Calculated properties

Task: estimate the r²SCAN result for CsMgMnSb₂ (P4₂/mmc, #131).
Answer: shear modulus 13 GPa and Young's modulus 32 GPa

Q: What does r2SCAN+U+rVV10 give for Mn₂NF₃ (F4̄3m, #216)?
A: The shear modulus is 22 GPa and the Young's modulus is 60 GPa.

Task: estimate the r2SCAN+rVV10 result for Cu₃GaTe₄ (I4̄2m, #121).
Answer: shear modulus 14 GPa and Young's modulus 38 GPa

Task: estimate the r²SCAN result for WC-type TaAs.
Answer: shear modulus 113 GPa and Young's modulus 282 GPa

Task: estimate the r²SCAN result for Nb₃Te (Pm3̄n, #223).
Answer: shear modulus 92 GPa and Young's modulus 235 GPa

Task: estimate the r²SCAN result for Mn3BN (Cmcm).
Answer: shear modulus 109 GPa and Young's modulus 263 GPa

Task: estimate the r2SCAN+U result for Cu₂₄Fe₂O₁₅ (C2, #5).
Answer: shear modulus 10 GPa and Young's modulus 28 GPa

Task: estimate the r²SCAN result for TcRu₃ (Pmm2, #25).
Answer: shear modulus 206 GPa and Young's modulus 514 GPa